When the recoil ejection of Hf from the surface of fluorinated monoclinic-HfO2(001) slab with 7.6 bridging F atoms/nm² (kick 25° from the outward normal at a random open azimuth to the Hf atom, which has 4 Hf-O and 2 Hf-F bonds to the surface and lies 1.13 Å below the highest atom, 1.06 nm² cell at 0 K, one trajectory after a recoil of 30.67 eV) is calculated with r2SCAN molecular dynamics (remark: may be off, as the trajectory didn't conserve energy well), the potential energy gained by the system at time 288.87 fs is 16.27 eV, the potential energy gained by the system at time 322.61 fs is 17.61 eV and the potential energy gained by the system at time 375.05 fs is 19.15 eV.

We ran r2SCAN molecular dynamics on one impact of a neutral 50 eV Ar atom on α-quartz SiO2(0001) with 9.7 geminal silanols per nm², after 9.7 exchanges per nm² of OH for F (incident along the normal, aimed at a point 0.1 Å from the highest Si atom, on a line that passes 0.91 Å from F 1.3 Å above the top and 0.10 Å from Si at the top, slab at 0 K, depths below the host's highest atom, negative above it) (remark: one trajectory, not a mean) and found that its potential energy gained by the system at time 0.8 fs is -0.01 eV, its potential energy gained by the system at time 5 fs is 0.12 eV, its potential energy gained by the system at time 9.2 fs is 1.52 eV, its potential energy gained by the system at time 13.4 fs is 8.34 eV, its potential energy gained by the system at time 19 fs is 10.12 eV and its potential energy gained by the system at time 24.9 fs is 14.89 eV.

When the recoil ejection of NH3 from the surface of initially bare β-Si3N4(10-10), then modified (added HF: 6.8 per nm²) (0.4899 eV recoil of NH3 as a whole along the outward surface normal, no covalent bonds to the surface, N 0.69 Å below the highest atom, 1.32 nm² cell, 0 K, single trajectory) is calculated with r2SCAN molecular dynamics (remark: may be off, as the trajectory didn't conserve energy well), the potential energy gained by the system at time 22.3 fs is 0.08 eV and the potential energy gained by the system at time 47.8 fs is 0.21 eV.